First-principles data

harmonic transition-state theory on rev-vdW-DF2 run on dissociation of adsorbed RhCl₃ into adsorbed RhCl₂ and Cl on C₂H₅-precovered Rh(111) (5.0 C₂H₅ per nm²), slab area 1.01 × 10⁻¹⁴ cm² per cell (remark: this method missed its lab check on clean surfaces' barriers; an adsorbed state may be short-lived; it may split as it lands; no saddle, and the path may rise further; may be too fast, as any rise to the separated fragments isn't counted) finished: log10 of the forward rate constant in s⁻¹ (200 °C) = 9.8, log10 of the forward rate constant in s⁻¹ (300 °C) = 10.3, log10 of the forward rate constant in s⁻¹ (400 °C) = 10.6
harmonic transition-state theory on optB88-vdW//rev-vdW-DF2 run on reaction Ru(acac)2(CO)2* → Ru(acac)2(CO)* + CO* on Ru(10-15) precovered with 4.1 CH3 per nm², 1.69 nm² cell, acac: acetylacetonate (remark: the same calculation in rev-vdW-DF2 missed its lab check on clean surfaces' barriers; may be too fast, as any rise to the separated fragments isn't counted) finished: log10 of the forward rate constant in s⁻¹ (200 °C) = 11.8, log10 of the forward rate constant in s⁻¹ (300 °C) = 12.0, log10 of the forward rate constant in s⁻¹ (400 °C) = 12.2